DFT-PBEsol gives a neutral Al vacancy defect (site 1 of 9) in trigonal PtNiAl3 (P3m1, #156) (45-atom cell, from the pure elements) a formation energy of 3.36 eV. DFT-PBEsol gives a neutral Bi vacancy in Ba2BiTaO6 (R-3) (40-atom cell, from the pure elements) (remark: doubtful: the k-mesh, or the interpolation on it, may be too coarse) a formation energy of 4.41 eV. rMS-RPBEl predicts that a neutral Sn vacancy defect (next to 1 Ge and 3 Si) in monoclinic Si3Ge2Sn (Pm, #6) (24-atom cell, from the pure elements) (remark: doubtful: it includes the strain energy of another functional's geometry) has a formation energy of 1.33 eV. DFT (r2SCAN) gives a neutral Cr vacancy defect (next to 8 Al and 6 Cr) in orthorhombic CrAl (Pnma, #62) (32-atom cell, Al-rich) (remark: doubtful: it includes the strain energy of another functional's geometry) a formation energy of -2.87 eV. BEEF-vdW predicts that a neutral S-on-Sn antisite (site 2 of 2) in trigonal Hf3Sn2S3Se7 (P3m1, #156) (45-atom cell, from the pure elements) (remark: doubtful: it includes the strain energy of another functional's geometry) has a formation energy of 1.98 eV. DFT (r2SCAN) predicts that a neutral Cu-on-Ge antisite in triclinic CuGeF6 (P-1, #2) (32-atom cell, from the pure elements) (remark: doubtful) has a formation energy of 5.88 eV. hybrid DFT (HSE06) gives a neutral In-on-Sc antisite (site 1 of 4) in trigonal YSc4InN6 (P3m1, #156) (36-atom cell, from the pure elements) (remark: doubtful: it includes the strain energy of another functional's geometry) a formation energy of 4.76 eV. DFT (r2SCAN) predicts that a neutral Ni vacancy defect (12-fold site) in tetragonal Ni6Zn2C (P4/mmm, #123) (36-atom cell, from the pure elements) has a formation energy of 1.41 eV. AM05 gives a neutral B-on-P antisite in tetragonal LaCo2BP (I4mm, #107) (25-atom cell, from the pure elements) (remark: doubtful: it includes the strain energy of another functional's geometry) a formation energy of 1.81 eV. DFT-PBEsol predicts that a neutral Cs vacancy defect (15-fold site) in triclinic Cs2SbSnH (P-1, #2) (30-atom cell, from the pure elements) has a formation energy of 1.70 eV. r²SCAN+rVV10 predicts that a neutral N vacancy defect in orthorhombic Ga3BNP3 (Amm2, #38) (48-atom cell, from the pure elements) has a formation energy of 2.46 eV. r²SCAN+rVV10 predicts that a neutral Ba vacancy defect (site 2 of 2) in trigonal LiBa3Ru2O9 (P-3m1, #164) (30-atom cell, from the pure elements) has a formation energy of 8.23 eV. r²SCAN+SOC gives a neutral La vacancy defect (site 2 of 3) in rhombohedral La5As4Bi (R-3m, #166) (40-atom cell, from the pure elements) (remark: doubtful: it includes the strain energy of another functional's geometry) a formation energy of 5.56 eV. SevenNet-0 (machine-learned potential) predicts that a neutral Ge-on-Si antisite (next to 4 Sn) in tetragonal Sn2Ge5Si5 (P-4m2, #115) (48-atom cell, from the pure elements) has a formation energy of -0.21 eV. rVV10 gives a neutral Al vacancy in ZrAuAl2 (P4/mmm) (32-atom cell, from the pure elements) (remark: doubtful: it includes the strain energy of another functional's geometry) a formation energy of 1.74 eV. PET-OMAD-S (machine-learned potential) gives a neutral Cd vacancy defect (site 1 of 2) in rhombohedral ordered Mg0.2Cd0.4Zn0.4Se (R3m, #160) (40-atom cell, from the pure elements) a formation energy of 2.74 eV.